Computed values

Q: What does r²SCAN0 give for Rb2TeCl6 [Fm-3m, #225] (on the lattice of Rb2TeBr6)?
A: The calculated smallest direct gap is 4.654 eV.

Task: estimate the SOGGA result for RbZn2Br5 [C2, #5].
Answer: calculated smallest direct gap 3.414 eV

Q: What does GW (G₀W₀@r²SCAN) give for AgMgPS2O2 [C2, #5]?
A: The calculated smallest direct gap is 4.980 eV.

Q: What does optB88-vdW give for CsCaSbCl6 [P312, #149] (+0.5% biaxial strain in the (0001) plane)?
A: The calculated smallest direct gap is 3.414 eV.

Task: estimate the PBEsol0 result for In4Al2P3Sb2As [R3, #146].
Answer: calculated smallest direct gap 1.135 eV

Q: What does HSE06 give for HgSe [I-43m, #217] (remark: doubtful)?
A: The calculated smallest direct gap is 0.415 eV.
Experimentally, HgSe (F-43m) has a band gap of 0.0 eV (zero-gap material).

Task: estimate the HSEsol result for Ag2CdGeS3Se [Cm, #8].
Answer: calculated smallest direct gap 1.361 eV and hole mass (harmonic mean over directions) 0.389 m_e

Q: What does HISS give for C26H26Br2N2O3 [P-1, #2]?
A: The calculated smallest direct gap is 1.745 eV.

Q: What does HSE06 give for SrGaTaO5 [C2/c, #15] (-1.5% uniaxial strain along [010])?
A: The calculated smallest direct gap is 5.330 eV, the energy relative to the unstrained cell is 2.137 meV/atom and the uniaxial stress, positive in tension is -3.185 GPa.

Task: estimate the HSE06 result for SrPb2Te3 [P-3m1, #164].
Answer: calculated smallest direct gap 1.733 eV, shear modulus (Hill average) 23.57 GPa, Young's modulus (Hill average) 58.95 GPa, elastic constant C11 68.83 GPa, elastic constant C12 18.76 GPa and elastic constant C13 29.93 GPa

Task: estimate the HSE06 result for Rb2K2Cd2SnSi [Amm2, #38].
Answer: calculated smallest direct gap 0.712 eV

Q: What does PBEsol give for Mg4CdZnS6 [P2/m, #10] (at 2 GPa)?
A: The calculated smallest direct gap is 1.683 eV.

Q: What does PBE0 give for MgAlInPbO6 [R3, #146]?
A: The calculated smallest direct gap is 3.811 eV.

Q: What does PBEsol0 give for Sc3Ga2Al3As8 [Cmm2]?
A: The calculated smallest direct gap is 2.043 eV.

Task: estimate the HSE06@PBE result for Zn4Sn2S3Se3 [Cm, #8].
Answer: calculated smallest direct gap 1.919 eV

Q: What does evGW0@PBEsol give for scheelite-type SrWO4 (+1.5% shear strain between [001] and [100])?
A: The calculated smallest direct gap is 7.094 eV.